At the r2SCAN meta-GGA level, Ge(110) covered by Gd3Si5 shows a specific interface energy γi of 0.146 J/m².

According to r2SCAN meta-GGA, Ga2AsP(001) covered by Tm has a specific interface energy γi of -3.86 J/m².

According to r2SCAN meta-GGA, GdSi on InP(001) has a specific interface energy γi of -0.323 J/m².

According to r2SCAN meta-GGA, AlAs(110) covered by Ba has a specific interface energy γi of -1.46 J/m².

At the r2SCAN meta-GGA level, ZnSe(001) covered by Hf shows a specific interface energy γi of -0.489 J/m².

According to r2SCAN meta-GGA, SiGe(110) covered by TiN has a specific interface energy γi of 1.93 J/m².

According to r2SCAN meta-GGA, BeTe(001) covered by Ru has a specific interface energy γi of 1.72 J/m².

At the r2SCAN meta-GGA level, HfSi on AlAs(001) shows a specific interface energy γi of 1.17 J/m².

According to r2SCAN meta-GGA, Ni2Si on GaSb(110) has a specific interface energy γi of 0.995 J/m².

According to r2SCAN meta-GGA, Ga2AsP(001) covered by Pt2Si has a specific interface energy γi of 0.540 J/m².

At the r2SCAN meta-GGA level, Si(100) covered by C49-TiSi2 shows a specific interface energy γi of 1.61 J/m².

According to r2SCAN meta-GGA, AlP(110) covered by Ni2Si has a specific interface energy γi of 1.31 J/m².

At the r2SCAN meta-GGA level, ZnSe(001) covered by Mg shows a specific interface energy γi of -1.50 J/m².

According to r2SCAN meta-GGA, SiGe(100) covered by ZrGe2 has a specific interface energy γi of 1.02 J/m².

At the r2SCAN meta-GGA level, AlGaAs2(001) covered by Y3Si5 shows a specific interface energy γi of -0.275 J/m².

According to r2SCAN meta-GGA, Cr on AlAs(110) has a specific interface energy γi of 1.83 J/m².